Calculated properties

With LDA, we obtain for Na4H4ClF7 (Cm) an electron effective mass m* of 0.55 m_e.
Calculations on a two-dimensional structure of Sb₆S₄Se₂Te₃ (Cm, #8) (1 layer) with LDA yield an electron effective mass m* of 0.12 m_e.
With PBEsol, we obtain for KNaTeBr₆ (P312, #149) an electron effective mass m* of 1.37 m_e.
With HISS+SOC, we obtain for a two-dimensional structure of rhombohedral As₂Te₃ (1 layer) an electron effective mass m* of 0.10 m_e.
With mBJ, we obtain for ZnCN2 (I-42d) an electron effective mass m* of 0.86 m_e.
With PBEsol, we obtain for FrRbMnF₆ (F4̄3m, #216) (remark: doubtful) an electron effective mass m* of 8.27 m_e.
With LDA, we obtain for MgCd3SeSTe2 (Cm) an electron effective mass m* of 0.09 m_e.
With PBEsol, we obtain for PtAsN (P2₁3, #198) an electron effective mass m* of 0.33 m_e.
With r2SCAN, we obtain for CsHgInCl6 (P312) an electron effective mass m* of 0.77 m_e.
Calculations on Ca₃HfTi₂Ir₃Ga₃ (Imm2, #44) with PBEsol (remark: doubtful) yield an electron effective mass m* of 0.95 m_e.
With r²SCAN+D3(BJ), we obtain for a two-dimensional structure of HfZr₃S₈ (P2/m, #10) (1 layer) (remark: doubtful) an electron effective mass m* of 0.52 m_e.
Calculations on IrAlF₆ (R3̄, #148) with vdW-DF2 yield an electron effective mass m* of 2.72 m_e.
Calculations on RaGa₂Br₆ (R3, #146) with rev-vdW-DF2 yield an electron effective mass m* of 1.20 m_e.
Calculations on SrCa₃SiGe (Pm, #6) with r2SCAN yield an electron effective mass m* of 0.25 m_e.
With LDA, we obtain for As₂OSeS (C2/m, #12) an electron effective mass m* of 0.35 m_e.
Calculations on Pb₂GeBr₆ (P3̄1m, #162) with HSE06 yield an electron effective mass m* of 0.39 m_e.
With HISS+SOC, we obtain for In5P3Sb2 (C2) an electron effective mass m* of 0.06 m_e.
Calculations on Ba₂PdPH (P2₁/m, #11) with GLLB-SC yield an electron effective mass m* of 0.70 m_e.
With rSCAN, we obtain for InNO₂ (P3₁21, #152) an electron effective mass m* of 0.72 m_e.
Calculations on Cd3HgSe4 (Amm2) with r2SCAN yield an electron effective mass m* of 0.05 m_e.
With PBEsol, we obtain for Zn₄SeSTe₂ (I4̄, #82) an electron effective mass m* of 0.10 m_e.
With r2SCAN, we obtain for In₃Ga₂As₅ (C2, #5) an electron effective mass m* of 0.02 m_e. In the lab, Ga0.4In0.6As (alloy, F-43m) shows an electron mass of 0.038 m_e (300 K, n-type, n = 1e18 to 1e19 cm-3, infrared reflectivity).
With HLE17, we obtain for KIrTeSe (C2/m, #12) (remark: doubtful) an electron effective mass m* of 0.39 m_e.
With r2SCAN, we obtain for SrCaTi₂O₆ (I4̄2m, #121) (remark: doubtful) an electron effective mass m* of 0.84 m_e.